{"compound": "RhIrY2", "space_group": "Fm-3m", "method": "PET-OMat-S (machine-learned potential)", "ΔEf [eV atom⁻¹]": -0.85}
{"compound": "Rh4MgCa3N4", "space_group": "I-42m", "method": "MS-B86bl", "ΔEf [eV atom⁻¹]": -0.36}
{"compound": "InBiO3", "space_group": "R-3", "method": "DFT (PBEsol)", "ΔEf [eV atom⁻¹]": -1.39}
{"compound": "Y2SbTe", "space_group": "P4/mmm", "method": "HSE06 hybrid DFT", "ΔEf [eV atom⁻¹]": -1.51}
{"compound": "InAuNi", "space_group": "Imma", "method": "r2SCAN meta-GGA", "ΔEf [eV atom⁻¹]": -0.16}
{"compound": "InPt2Y", "space_group": "Fm-3m", "method": "mBEEF", "ΔEf [eV atom⁻¹]": -0.97}
{"compound": "Ge3C", "space_group": "R-3m", "method": "RPA@r²SCAN", "remark": "doubtful: it includes the strain energy of another functional's geometry", "ΔEf [eV atom⁻¹]": 0.53}
{"compound": "TiAgCu4", "space_group": "F-43m", "method": "r2SCAN meta-GGA", "ΔEf [eV atom⁻¹]": -0.04}